DFT results

rocksalt magnesium monoxide, Cr<sub>Mg</sub> center, uncharged, 4 unpaired e⁻ / GGA-PBEsol / distance from Cr to O (the 4 nearest O): 2.09 Å / distance from Cr to O (the 5th to 6th nearest O): 2.23 Å
wurtzite zinc monoxide (space group P6<sub>3</sub>mc), Cr<sub>Zn</sub> center, charge state +1, 3 unpaired electrons / GGA-PBEsol / distance from Cr to O (the 2 nearest O): 1.84 Å / distance from Cr to O (the 3rd to 4th nearest O): 1.86 Å
monoclinic hafnium(IV) oxide, Cr<sub>Hf</sub> center, charge state -1, 3 unpaired electrons / HSE06 hybrid DFT / distance from Cr to O (the nearest O): 1.92 Å / stretching force constant between Cr and O (the nearest O): 7.3 eV/Å² / distance from Cr to O (the 2nd nearest O): 1.93 Å / stretching force constant between Cr and O (the 2nd nearest O): 7.3 eV/Å² / distance from Cr to O (the 3rd nearest O): 2.03 Å / stretching force constant between Cr and O (the 3rd nearest O): 1.6 eV/Å²